Simulation summary

Calculations on a (334)-oriented SrCa$_{2}$Cu$_{2}$ZnSi$_{3}$ surface (Cmcm, No. 63) with DFT-LDA yield a work function of 3.91 eV.

With r2SCAN meta-GGA, we obtain for a (101)-oriented orthorhombic Pt$_{3}$Si surface a work function of 5.40 eV.

With r2SCAN meta-GGA, we obtain for a (001)-oriented Pt$_{2}$AuAl surface (P4/nmm, No. 129) a work function of 5.21 eV.

Calculations on a (10-16)-oriented VNi$_{2}$Be surface (P6$_{3}$/mmc, No. 194) (NSP calculation) with DFT (PBEsol) yield a work function of 4.26 eV.

With r2SCAN meta-GGA, we obtain for a (100)-oriented manganese aluminum surface (C2/m, No. 12) a work function of 4.68 eV.

With r2SCAN meta-GGA, we obtain for a (101)-oriented TaCuGa$_{2}$ surface (P4/mmm, No. 123) a work function of 4.33 eV.

With r2SCAN meta-GGA, we obtain for a (110)-oriented Ti$_{7}$O$_{13}$ surface (C2/m, No. 12) a work function of 4.26 eV.

Calculations on the (011) surface of Sc6Ni5 (Immm) (no spin) with r2SCAN meta-GGA yield a work function of 3.08 eV.